* Co4P4Se3S (space group R3): PET-OMat-S (machine-learned potential) lowest zone-center optical phonon frequency (negative if imaginary) 151.0 1/cm
* CuTiSiP (space group P4/nmm): GAM lowest zone-center optical phonon frequency (negative if imaginary) 161.2 1/cm
* GaNb3C2 (space group P6_3/mmc): PET-OMAD-S (machine-learned potential) lowest zone-center optical phonon frequency (negative if imaginary) 63.00 1/cm
* AgCu4Sn (space group F-43m): DFT-PBEsol lowest zone-center optical phonon frequency (negative if imaginary) 69.09 1/cm
* TiHfN (space group P4/nmm): BEEF-vdW lowest zone-center optical phonon frequency (negative if imaginary) 124.2 1/cm
* Ni5Zn (space group Cmmm): DFT-PBEsol lowest zone-center optical phonon frequency (negative if imaginary) 172.7 1/cm
* Ag2CuSn (space group Fm-3m): DFT (LDA) lowest zone-center optical phonon frequency (negative if imaginary) 101.8 1/cm
* Lu2Pd3ZnSi4 (space group P-4m2): DFT-r2SCAN lowest zone-center optical phonon frequency (negative if imaginary) 67.53 1/cm
* carbon dioxide (space group P2_1/c): DFT-PBEsol lowest zone-center optical phonon frequency (negative if imaginary) 65.46 1/cm, orientationally averaged electronic relative permittivity εr,∞ 2.991, static refractive index n(0) averaged over directions 1.729; vs experimental value: CO2 (cubic): refractive index = 1.4 (at 589 nm, solid CO2)
* Zn2BaO3 (space group Immm): vdW-DF-cx lowest zone-center optical phonon frequency (negative if imaginary) 94.45 1/cm
* CBrN (space group P4/nmm): DFT (LDA) lowest zone-center optical phonon frequency (negative if imaginary) 60.64 1/cm
* HfY4Si3O14 (space group R-3m): SevenNet-0+D3(BJ) (machine-learned potential) lowest zone-center optical phonon frequency (negative if imaginary) -46.64 1/cm
* Al3PAsSb (space group P3m1): PET-OMAD-S+D3(BJ) (machine-learned potential) lowest zone-center optical phonon frequency (negative if imaginary) 21.94 1/cm
* BiIn2S (space group P4/mmm): GAM lowest zone-center optical phonon frequency (negative if imaginary) -109.2 1/cm
* Fe3MnS4 (space group P-42m): DFT-PBEsol lowest zone-center optical phonon frequency (negative if imaginary) 111.5 1/cm
* CoCsS2 (space group R3m): DFT-PBEsol lowest zone-center optical phonon frequency (negative if imaginary) 77.11 1/cm
* ZrMo2Mn (space group F-43m): PET-OMat-S (machine-learned potential) lowest zone-center optical phonon frequency (negative if imaginary) 200.2 1/cm
* Al4CuNi3 (space group P2/m): MACE-MPA-0 (machine-learned potential) lowest zone-center optical phonon frequency (negative if imaginary) 84.60 1/cm
* HfIrSi (space group Pnma): DFT-PBEsol lowest zone-center optical phonon frequency (negative if imaginary) 91.50 1/cm
* NbTaSe5 (space group C2/m): MACE-MPA-0 (machine-learned potential) lowest zone-center optical phonon frequency (negative if imaginary) -34.79 1/cm
* Fe4Pt3Ni (space group Pmmm): DFT-PBEsol lowest zone-center optical phonon frequency (negative if imaginary) 88.16 1/cm
* Co4VSi5 (space group P3m1): MACE-MPA-0 (machine-learned potential) lowest zone-center optical phonon frequency (negative if imaginary) 89.47 1/cm
* V11Cu (space group Immm): DFT-PBEsol lowest zone-center optical phonon frequency (negative if imaginary) 149.0 1/cm
* rutile-type zirconia (space group P4_2/mnm): DFT-PBEsol lowest zone-center optical phonon frequency (negative if imaginary) 114.6 1/cm, orientationally averaged electronic relative permittivity εr,∞ 5.150, static refractive index n(0) averaged over directions 2.269, birefringence n∥ − n⊥ relative to the optic axis 0.140; vs experimental value: ZrO2 (baddeleyite, P21/c): size of the birefringence = 0.07 (single crystal, at 589 nm); ZrO2 (phase not stated): electronic permittivity = 4.8 (from refractive index squared), refractive index = 2.15 (visible)
* C10H4Cl5NO2S (space group P-1), -2% axial strain in the [001] direction: HSE06+D3(BJ) lowest zone-center optical phonon frequency (negative if imaginary) 30.33 1/cm
* C19H15NO6S4 (space group P-1), P = 0.5 GPa: rVV10 lowest zone-center optical phonon frequency (negative if imaginary) 31.43 1/cm
* C18H14N2O2Te2 (space group P2_1/c): rVV10 lowest zone-center optical phonon frequency (negative if imaginary) 22.51 1/cm
* Ga3In3S2Te4 (space group Cm): MACE-MPA-0+D3(BJ) (machine-learned potential) lowest zone-center optical phonon frequency (negative if imaginary) 35.06 1/cm
* WSc2 (space group I4/mmm): DFT-PBEsol lowest zone-center optical phonon frequency (negative if imaginary) 167.1 1/cm
* CuMoTi2 (space group Fm-3m): EAM (force field) lowest zone-center optical phonon frequency (negative if imaginary) 193.3 1/cm
* cadmium nitride (space group R-3c): PET-OMat-S (machine-learned potential) lowest zone-center optical phonon frequency (negative if imaginary) 67.15 1/cm
* C9H5N (space group P-1), P = 1 GPa: r2SCAN+D3(BJ) lowest zone-center optical phonon frequency (negative if imaginary) 34.53 1/cm